First-principles data

When a Br atom (bonded to 3 Co of the surface; one of 3 alike) of reacted SiBr4 (split into BrSi (on Co) and 3 × Br (on Co)) on bare Co(0001) surface (coverage 1.19 per nm²) is calculated with r2SCAN ΔSCF on r2SCAN+rVV10 geometries (remark: its lab check passed, but had no case like this; other products may be lower), the Br 3d5/2 core-level binding energy (CLBE, Fermi-level reference, aligned to one measured peak) is 68.96 eV.

We ran RPBE//r2SCAN+rVV10 on the reaction Zr* + 4 F* + 2 CF3COOH(g) → Zr vacancy + ZrF2(CF3COO)2(g) + 2 HF(g) at a top Zr atom (originally bonded to 6 F) on β-ZrF4(100) (1.54 nm² cell) (remark: r2SCAN+rVV10 missed its lab check on which materials etch) and found that its overall reaction energy per atom removed is 1.56 eV.